Computed values

Q: What does PBEsol ΔSCF on r²SCAN+rVV10 geometries give for a surface Si atom (bonded to 4 Ni and Si, and to C of the adsorbate; 0.2 Å above the adsorbate-free surface's top heavy atom; one of 2 alike) beside reacted AlMe3 (split into C2H6Al (on Ni and Si) and CH3 (on Si)) on bare Pnma-NiSi(010) (shortest cell edge along b) (surface concentration Γ = 0.89 nm⁻²) (remark: its lab check passed, but had no case like this; the thin slab distorts; the surface is metastable, as it has a lower form; other products may be lower)?
A: The EB(Si 2p3/2) (EF = 0, calibrated to one experimental line) is 99.45 eV and the Si 2p3/2 CLS relative to the substrate component is -0.32 eV.

Q: What does r²SCAN ΔSCF on r²SCAN+rVV10 geometries give for a surface Si atom (bonded to 4 O; 4.1 Å below the surface's top heavy atom; one of 6 alike) of amorphous SiO2 with 2.1 OSiMe3 and 2.1 OH per nm² (remark: its lab check passed, but had no case like this; one small patch, and a learned potential made the glass; the surface is metastable, as it has a lower form)?
A: The binding energy Eb of the silicon 2p3/2 level with respect to the vacuum level on a scale anchored to one measured peak is 108.18 eV, the Si 2p3/2 CLS relative to the substrate component is -0.21 eV, the ΔBE_initial(Si 2p3/2) vs. substrate peak is -0.16 eV and the Si 2p3/2 final-state shift vs. the substrate line is -0.05 eV.

Task: estimate the HSE06 ΔSCF on r²SCAN+rVV10 geometries result for a surface Si atom (bonded to Cl and 2 Si, and to O of the adsorbate; 1.9 Å below the adsorbate-free surface's top heavy atom) beside reacted SO2 (inserted into a surface Si-Si bond) on Si(100)-(2×1) with the dangling bond of every dimer atom saturated by one Cl (surface concentration Γ = 0.85 nm⁻²) (remark: its lab check passed, but had no case like this; other products may be lower).
Answer: Si 2p3/2 core-level binding energy (CLBE, from the surface's pre-adsorption vacuum level, aligned to one measured peak) 106.70 eV and Si 2p3/2 CLS relative to the substrate component 1.63 eV

Q: What does PBEsol ΔSCF on r²SCAN+rVV10 geometries give for a surface Si atom (bonded to 4 N, and to F of the adsorbate; 1.7 Å below the adsorbate-free surface's top heavy atom) beside intact adsorbed WF6 on amorphous Si3N4 surface with 4.3 NH2 and 4.3 NH groups per nm² (surface concentration Γ = 0.86 nm⁻²) (remark: its lab check passed, but had no case like this; one small patch, and a learned potential made the glass; the surface is metastable, as it has a lower form; partly dissociated, with a bond stretched by over 18%)?
A: The Si 2p3/2 core-level binding energy (CLBE, from the surface's pre-adsorption vacuum level, aligned to one measured peak) is 105.62 eV and the Si 2p3/2 CLS relative to the substrate component is 0.51 eV.